* TiMo2Si2Ge4 (space group C2): PET-OMat-S (machine-learned potential) G_VRH 108.7 GPa, E_VRH 264.5 GPa, highest Γ-point phonon frequency of the simulation cell 355.5 cm-1, ΔE_mix vs. C222 TiMo2Ge6 and C222 TiMo2Si6 25.44 meV per atom, Poisson's ratio (Voigt–Reuss–Hill average) 0.216, vL (polycrystal) 6.439 km s⁻¹